DFT results

r²SCAN gives orthorhombic Ag2Pt3CoSc2 (Fmmm, no. 69) (remark: doubtful: the cell and its end members may not have kept one structure) an energy of mixing ΔE_mix (reference states: ScPt2Ag and ScCo2Ag, both in space group P4/mmm) of 18.26 meV/atom.